- Al2MoC2 [P-6m2]: PBEsol V/N 11.7 Å³/atom
- CIN [R3m], at 2 GPa: r²SCAN+D3(BJ) V/N 22.0 Å³/atom
- Y4Ge2SeS [R3m]: vdW-DF-C09 electronic DOS in a window of about ±0.4 eV centered on the Fermi energy 0.390 states/eV per atom
- BaMg6Ag4 [P-6m2], +6.75% [11-20]/[0001] shear strain: MACE-MPA-0 (machine-learned potential) E_strained − E_unstrained 7.805 meV atom⁻¹, shear stress 1.575 GPa
- strontium hafnate (SrHfO3) [Cmcm], uniaxial strain ∥ [100]: -2%: PBEsol V/N 20.4 Å³/atom
- Hf4TiW [Amm2]: PET-OMat-S (machine-learned potential) heat of formation 0.11 eV/atom
- Mg4Zn3O7 [R-3m], R-3m chemical order, 29% hetero-pairs: BLYP energy relative to the R-3m ordering with 14% unlike pairs -2.652 meV atom⁻¹
- zirconium molybdate (ZrMo2O8) [P-3m1]: HSE06+D3(BJ) calculated band-gap energy 4.74 eV
- Mn2Ga3 [P-3m1], (0001) in-plane biaxial strain of -1.2%: LDA electronic DOS in a window of about ±0.2 eV centered on the Fermi energy 0.555 states/eV per atom, DOS spin polarization near EF 25.33 %, max. atomic spin moment ms 1.344 μB, MAE (positive for easy axis) 0.012 meV atom⁻¹, magnetocrystalline anisotropy energy per unit volume (positive values favor an easy axis) 0.146 MJ/m³, element-resolved orbital moment for the most magnetic element 0.030 μB
- xenon tetrafluoride (XeF4) [I4/m]: rVV10 lowest zone-centre optic mode frequency (negative when imaginary) 132.9 cm^-1
- beta-tin(II) sulfide [Cmcm], (010) in-plane biaxial strain of +2%: mBJ me* 0.27 m_0 [expt.: unstrained SnS (Pnma): electron mass = 0.45 m_e (density-of-states, approximate)]
- In3Ag2Co2Sb3 [P3m1], at 8 GPa: HSE06 calculated band-gap energy 0.00 eV